{"formula": "GaSCl", "sg": "R3m, #160", "case": "using the AlSCl cell parameters", "xc": "rev-vdW-DF2", "theoretical band gap [eV]": 2.5}
{"formula": "SnZn4O5", "sg": "Immm, #71", "xc": "r2SCAN", "theoretical band gap [eV]": 0.0}
{"formula": "TaTi4S7Se3", "sg": "P3m1, #156", "xc": "HSE06+D3(BJ)", "theoretical band gap [eV]": 0.0}
{"formula": "Rb2Pt4SeS5", "sg": "Cm", "xc": "GW (G₀W₀@HSE06)", "theoretical band gap [eV]": 2.5}
{"formula": "NiLi2Mn2O6", "sg": "R3, #146", "xc": "TM", "theoretical band gap [eV]": 1.3}
{"formula": "CaCrF6", "sg": "R-3, #148", "xc": "r2SCAN+SOC", "remark": "doubtful", "theoretical band gap [eV]": 0.0}
{"formula": "MgAl2SnO6", "sg": "P-3m1, #164", "xc": "B3PW91", "theoretical band gap [eV]": 1.8}
{"formula": "PbSn2Mg2Te5", "sg": "I4mm, #107", "xc": "HSE06", "theoretical band gap [eV]": 0.6}
{"formula": "SrRhO3", "sg": "P63/mmc, #194", "xc": "HSE06", "theoretical band gap [eV]": 0.0}
{"formula": "Xe", "sg": "Fm-3m, #225", "xc": "HSE06+D3", "theoretical band gap [eV]": 7.4, "measured": "Xe (solid): band gap = 9.28 eV (Wannier exciton series limit, exciton absorption spectra)"}
{"formula": "C2N2S2Se", "sg": "Pnma", "case": "at 1.5 GPa", "xc": "evGW0@PBEsol", "theoretical band gap [eV]": 4.0}
{"formula": "Hf3SSe3Te2", "sg": "Cm, #8", "case": "biaxially strained by -1.6% in the (100) plane", "xc": "HSE06+D3(BJ)", "theoretical band gap [eV]": 0.3}
{"formula": "C9H14Cl6N2O4", "sg": "P21", "xc": "HSE06+D3(BJ)", "theoretical band gap [eV]": 5.6}
{"formula": "Tl2LiMnH6", "sg": "P-3m1, #164", "xc": "HSE12s", "remark": "doubtful", "theoretical band gap [eV]": 1.3}
{"formula": "HfZr2Se6", "sg": "P-31c, #163", "case": "(0001) biaxial strain, ε∥ = +2%, ε⊥ = 0", "xc": "HSE06+D3(BJ)", "theoretical band gap [eV]": 1.1}
{"formula": "H3CdSBr3", "sg": "P1, #1", "xc": "HSE06+D3(BJ)", "theoretical band gap [eV]": 3.6}
{"formula": "GaAl5As4Sb2", "sg": "P3m1, #156", "case": "under +3.6% shear between [0001] and [1-100]", "xc": "HSEsol", "theoretical band gap [eV]": 0.5}
{"formula": "Hf2TaW6", "sg": "C2/m, #12", "case": "using the Ti2TaW6 cell parameters", "xc": "PBEsol", "theoretical band gap [eV]": 0.0}
{"formula": "In2Ga4Te5Se", "sg": "Cm, #8", "xc": "HSE06+D3", "theoretical band gap [eV]": 1.6}
{"formula": "Ga8TeSe4S3", "sg": "P3m1, #156", "xc": "GW (G₀W₀@r2SCAN)", "theoretical band gap [eV]": 1.5}
{"formula": "In4SnTe4", "sg": "Pa-3, #205", "xc": "HSE06", "theoretical band gap [eV]": 1.3}
{"formula": "IrSbTe", "sg": "Pmn21", "xc": "HSE06", "theoretical band gap [eV]": 0.4}
{"formula": "KFeO3", "sg": "Pm-3m, #221", "case": "using the KOsO3 cell parameters", "xc": "r2SCAN", "theoretical band gap [eV]": 0.0}
{"formula": "AlB2-type ScB2", "sg": "P6/mmm, #191", "xc": "TM", "theoretical band gap [eV]": 0.0, "measured": "band gap = 0 eV (a metal, no gap)"}
{"formula": "InS", "sg": "Pnnm, #58", "xc": "DD-RSH-CAM", "theoretical band gap [eV]": 2.6, "measured": "band gap = 1.9 eV (orthorhombic)"}
{"formula": "Li2ZnGeS4", "sg": "I-42m, #121", "xc": "OFR2", "theoretical band gap [eV]": 2.3, "measured": "Li2ZnGeS4 (α, orthorhombic): band gap = 4.07 eV"}
{"formula": "C2N2", "sg": "Pbca, #61", "xc": "HSEsol", "theoretical band gap [eV]": 6.2}
{"formula": "C2Cl4N3As", "sg": "Cmcm, #63", "xc": "HISS", "theoretical band gap [eV]": 4.8}
{"formula": "PdNb2Te6", "sg": "C2/m, #12", "xc": "r2SCAN", "theoretical band gap [eV]": 0.0}
{"formula": "Cu2HgSnSSe3", "sg": "Cm, #8", "case": "uniaxial [001] strain of -0.5%", "xc": "r2SCANh", "theoretical band gap [eV]": 0.3}
{"formula": "L10 TiIr", "case": "uniaxial [110] strain of +0.8%", "xc": "HSE06", "theoretical band gap [eV]": 0.0, "measured": "unstrained TiIr (phase not stated): band gap = 0 eV (a metal, no gap)"}
{"formula": "Sr3Mn2O5", "sg": "Cmmm, #65", "xc": "PBEsol+DMFT", "theoretical band gap [eV]": 0.0}